Calculated properties

1. monoclinic Zn2MoO4(SeO3) in P21: r²SCAN (remark: signs depend on the cell's orientation) Pockels coefficient r61 0.42 pm/V, Pockels coefficient r22 0.05 pm/V
2. hexagonal InTe in P63/mmc: r2SCAN+rVV10 and r2SCAN effective longitudinal optical phonon frequency 20 meV
3. monoclinic AgZnAsS3 in Cc: r²SCAN most intense Raman peak 372 1/cm, area % of the strongest Raman peak 21, scattering efficiency of the strongest Raman line 3000 ×10⁻⁹ per cm per sr, Raman efficiency (total) 14000 ×10⁻⁹ per cm per sr, mean optical dielectric constant 7.36
4. orthorhombic BaBeF4 in Pnma, positive charge carriers (holes): HSE06 with spin–orbit coupling (remark: The holes are so heavy that they may hop rather than move in bands, which the calculation assumes) Seebeck coefficient S at T = 300 K and doping concentration 1e+18 cm⁻³ 841 μV/K, Seebeck coefficient S at T = 300 K and doping concentration 1e+19 cm⁻³ 643 μV/K, Seebeck coefficient S at T = 300 K and doping concentration 1e+20 cm⁻³ 445 μV/K, Seebeck coefficient S at T = 300 K and doping concentration 1e+21 cm⁻³ 250 μV/K